Computed values

At the DD-PBE0 level, vacant O site in amorphous Ga–Zn oxide (Ga:Zn = 5:1) (E$_{F}$ = E$_{CBM}$, μ = ½E(O$_{2}$)) (remark: a learned potential made the glass; not checked against measurements) shows an inter-sample standard deviation of the defect formation energy at its most stable site, charge +2 of 0.21 eV.